Calculated properties

NiV2O6 (nickel metavanadate) in No. 2 was studied in derived from displacements and Berry phases for the dielectric response (r²SCAN+U), where its ω_min of the polar optical modes equals 140 1/cm. Ba3NiO4 in R3c was studied in derived from displacements and Berry phases for the dielectric response (r²SCAN), where its ω_min of the polar optical modes equals 67 1/cm. Within derived from displacements and Berry phases for the dielectric response (r²SCAN), double perovskite Sr2YOsO6 is found to have an ω_min of the polar optical modes of 97 1/cm. Within derived from displacements and Berry phases for the dielectric response (r²SCAN+U), Ba2La4CuPtO10 in Cmmm is found to have an ω_min of the polar optical modes of 75 1/cm. Ca2Mn(OH)6 in P21/c was studied in derived from displacements and Berry phases for the dielectric response (r²SCAN+U), where its ω_min of the polar optical modes equals 113 1/cm. Nd3FeO6 in No. 36 was studied in derived from displacements and Berry phases for the dielectric response (r²SCAN), where its ω_min of the polar optical modes equals 111 1/cm. Mn2O(BO3) in P21/c was studied in derived from displacements and Berry phases for the dielectric response (r²SCAN+U), where its ω_min of the polar optical modes equals 108 1/cm. Within derived from displacements and Berry phases for the dielectric response (r²SCAN+U), Mg2MnF6 in P42/mnm is found to have an ω_min of the polar optical modes of 159 1/cm.